Computed values

MgAg3 (space group I4/mmm, #139), (100) surface, slab thickness = 6.1 Å / PET-OMAD-S (machine-learned potential) / surface energy 1.14 J/m²
Si3C (space group R3m), (11-20) surface, 4.9 Å film / r²SCAN / surface energy 1.20 J/m²
CoPt (space group R-3m, #166), (11-20) surface, slab thickness = 6.6 Å / PBEsol (remark: doubtful: it includes the strain energy of another functional's geometry) / surface energy 2.65 J/m²
TlGaSe2 (space group I4/mcm, #140), (100) surface, slab thickness = 11.7 Å / PBEsol (remark: doubtful: it includes the strain energy of another functional's geometry) / surface energy 0.25 J/m²
W2Mo (space group Fmmm, #69), (001) surface, slab thickness = 6.7 Å / MACE-MPA-0 (machine-learned potential) / surface energy 3.18 J/m²
W2MoSi6 (space group Fmmm, #69), (100) surface, slab thickness = 4.5 Å / PBEsol / surface energy 2.48 J/m²
In3Ga2PAs4 (space group R3m, #160), (11-20) surface, slab thickness = 8.4 Å / PBE / surface energy 0.46 J/m²
LaCuOSe (space group P4/nmm, #129), (100) surface, slab thickness = 4.1 Å / PBEsol (remark: doubtful: it includes the strain energy of another functional's geometry) / surface energy 0.72 J/m²
wurtzite InAs, (11-20) surface, slab thickness = 4.3 Å / PBEsol+D3(BJ) (remark: doubtful: it includes the strain energy of another functional's geometry) / surface energy 0.65 J/m²; vs experiment: InAs (F-43m): surface energy 0.43 J/m² (single crystal, (110) face, indentation)
Nb2WCN2 (space group P3m1, #156), (11-20) surface, slab thickness = 5.9 Å / PBE / surface energy 2.99 J/m²
MgZn3O4 (space group Amm2, #38), (010) surface, slab thickness = 7.9 Å / PBE+D3 (remark: doubtful: it includes the strain energy of another functional's geometry) / surface energy 2.81 J/m²
In2PSb (space group R3m, #160), (11-20) surface, slab thickness = 4.4 Å / PBEsol / surface energy 0.40 J/m²
D03 Fe3Co (space group Fm-3m, #225), (110) surface, slab thickness = 8.0 Å / PET-OMat-S (machine-learned potential) / surface energy 2.45 J/m²
Mg3RuC4 (space group Immm, #71), (100) surface, slab thickness = 8.5 Å / r2SCAN+D3(BJ) / surface energy 1.61 J/m²
Ag2S (space group P43212, #96), (100) surface, slab thickness = 4.5 Å / r²SCAN / surface energy 0.43 J/m²
TiGeSi (space group Fdd2, #43), (010) surface, slab thickness = 4.3 Å / PET-OMat-S (machine-learned potential) / surface energy 1.39 J/m²
Zr2Si (space group I4/mcm, #140), (101) surface, slab thickness = 4.1 Å / PBEsol / surface energy 2.16 J/m²
TaW2Ge2Si4 (space group Cm, #8), (010) surface, slab thickness = 9.2 Å / MACE-MPA-0 (machine-learned potential) / surface energy 1.64 J/m²
HfSnS4 (space group Imma, #74), (110) surface, slab thickness = 10.2 Å / PBEsol / surface energy 0.42 J/m²
AlYO3 (space group P3m1, #156), (11-20) surface, slab thickness = 9.9 Å / MACE-MPA-0+D3(BJ) (machine-learned potential) / surface energy 0.59 J/m²
YTiSi (space group P4/nmm, #129), (100) surface, slab thickness = 8.1 Å / BLYP (remark: doubtful: it includes the strain energy of another functional's geometry) / surface energy 1.35 J/m²
PtNiGeSi (space group P21/m, #11), (010) surface, slab thickness = 5.4 Å / PBEsol (remark: doubtful: it includes the strain energy of another functional's geometry) / surface energy 1.60 J/m²
TiVO4 (space group Cmmm), (010) surface, 13.0 Å film / PET-OMat-S (machine-learned potential) / surface energy 0.42 J/m²
CaMg2Bi2 (space group P-3m1, #164), (11-20) surface, slab thickness = 9.6 Å / r²SCAN (remark: doubtful: it includes the strain energy of another functional's geometry) / surface energy 0.60 J/m²